Computed values

| Compound | Symmetry | Case | Method | Remark | Result |
|---|---|---|---|---|---|
| VWMoRu | F-43m | neutral tungsten vacancy defect, calculated in a cell of 32 atoms | DFT (r2SCAN) | - | density of states within about 0.4 eV of the Fermi energy 0.742 states/eV per atom |
| L12 Ni3Al | - | lead atom occupying a nickel lattice site, 1 out of 24 | HSEsol | doubtful: the cell isn't fully relaxed | density of states within about 0.4 eV of the Fermi energy 0.294 states/eV per atom; spin polarization near the Fermi level -19.34 %; total magnetization of the cell 6.086 Bohr magnetons; largest single-site spin moment (m_max) 0.622 Bohr magnetons |
| V4W5 | I4/mmm | neutral tungsten-on-vanadium antisite defect, calculated in a cell of 27 atoms | hybrid DFT (HSE06) | - | density of states within about 0.4 eV of the Fermi energy 0.613 states/eV per atom |
| Ta4Mo3 | R3m | - | v2-sregTM | - | density of states within about 0.4 eV of the Fermi energy 0.841 states/eV per atom |